individual V atom on a free-standing 1H-MoS$_{2}$ monolayer in which O occupies one S site of the upper S plane by RPBE on r2SCAN+rVV10 geometries (remark: not checked against measurements; assumes that the spin changes freely) -> E$_{a}$ for penetration of the sheet from above, from the landing site 2.45 eV, through-layer migration barrier for an atom landing on the lower face, relative to its landing site 2.34 eV
single Ga atom on suspended single-layer 1H-NbS$_{2}$ with one V_S in the top face by RPBE on rev-vdW-DF2 geometries (remark: not checked against measurements) -> E$_{a}$ for penetration of the sheet from above, from the landing site 3.11 eV, through-layer migration barrier for an atom landing on the lower face, relative to its landing site 3.40 eV
Au adatom on freestanding pristine 1H-WSe$_{2}$ monolayer, biaxially stretched by 6% by HSE06+rVV10 on r2SCAN+rVV10 geometries (remark: not checked against measurements) -> penetration barrier through the sheet from the landing site 1.09 eV
one Re atom on free-standing monolayer 1H-TaS2 with one S vacancy in the upper face by RPBE on rev-vdW-DF2 geometries (remark: not checked against measurements) -> E$_{a}$ for penetration of the sheet from above, from the landing site 2.18 eV, through-layer migration barrier for an atom landing on the lower face, relative to its landing site 2.18 eV
single Hf atom on freestanding 1H-MoS$_{2}$ monolayer with two adjacent S vacancies in the top S layer by r2SCAN+rVV10 (remark: not checked against measurements; from below, a trap on the path costs more to leave; leaving the opening costs more) -> E$_{a}$ for penetration of the sheet from above, from the landing site 3.95 eV, through-layer migration barrier for an atom landing on the lower face, relative to its landing site 1.11 eV
one Rh atom on free-standing monolayer h-BN with a four-atom hole (one N and its three neighbours) whose 6 rim atoms each carry one H by rev-vdW-DF2 on r2SCAN+rVV10 geometries (remark: not checked against measurements) -> penetration barrier through the sheet from the landing site 0.44 eV, E$_{b}$ for penetration through the sheet, from the most stable site 0.45 eV
Ag single atom + V_S(top) + V_S(bottom), same column, in free-standing 1H-MoS$_{2}$ monolayer by r2SCAN+rVV10 (remark: not checked against measurements) -> penetration barrier through the sheet from the landing site 4.27 eV
one Ti atom on a defect-free, freestanding hexagonal SiO$_{2}$ bilayer by HSE06+rVV10 on r2SCAN+rVV10 geometries (remark: not checked against measurements) -> penetration barrier through the sheet from the landing site 0.57 eV
one Y atom on free-standing graphene with a single C vacancy whose 3 rim atoms are replaced by N by HSE06+rVV10 on r2SCAN+rVV10 geometries (remark: not checked against measurements; the highest hop lies on one face, not in the crossing; leaving the opening costs more) -> penetration barrier through the sheet from the landing site 3.46 eV
Li adatom on free-standing bicrystalline graphene with a pentagon-heptagon tilt boundary, θ = 21.8° by RPBE on r2SCAN+rVV10 geometries (remark: not checked against measurements) -> penetration barrier through the sheet from the landing site 3.50 eV
one Mo atom on free-standing monolayer 1H-MoS2 with O in place of one S of the upper face by RPBE on r2SCAN+rVV10 geometries (remark: not checked against measurements; a trap on the path costs more to leave; from below, a trap on the path costs more to leave; assumes that the spin changes freely) -> E$_{a}$ for penetration of the sheet from above, from the landing site 2.34 eV, through-layer migration barrier for an atom landing on the lower face, relative to its landing site 2.43 eV
one Cu atom on free-standing monolayer 1T-HfSe2 with two Se vacancies, one in each face and as close as they can be by RPBE on r2SCAN+rVV10 geometries (remark: not checked against measurements; the empty opening is metastable; leaving the opening costs more) -> penetration barrier through the sheet from the landing site 0.66 eV
one Au atom on free-standing pristine monolayer 1T-TiS2 by RPBE on r2SCAN+rVV10 geometries (remark: not checked against measurements) -> penetration barrier through the sheet from the landing site 2.11 eV
one W atom on free-standing single-layer h-BN with a one-ring hole of six atoms, mono-H-terminated at its 6 rim atoms by rev-vdW-DF2 on r2SCAN+rVV10 geometries (remark: not checked against measurements; the top is a crossing of two electronic states; a trap on the path costs more to leave; assumes that the spin changes freely) -> penetration barrier through the sheet from the landing site 0.07 eV
individual K atom on a free-standing 1H-WS$_{2}$ monolayer in which O occupies one S site of the upper S plane by rev-vdW-DF2 on r2SCAN+rVV10 geometries (remark: not checked against measurements) -> E$_{a}$ for penetration of the sheet from above, from the landing site 10.83 eV, through-layer migration barrier for an atom landing on the lower face, relative to its landing site 10.38 eV
one copper atom on an unsupported GaSe monolayer with one selenium vacancy on the upper side by RPBE on r2SCAN+rVV10 geometries (remark: not checked against measurements; a trap on the path costs more to leave; from below, a trap on the path costs more to leave; leaving the opening costs more) -> E$_{a}$ for penetration of the sheet from above, from the landing site 1.10 eV, through-layer migration barrier for an atom landing on the lower face, relative to its landing site 0.05 eV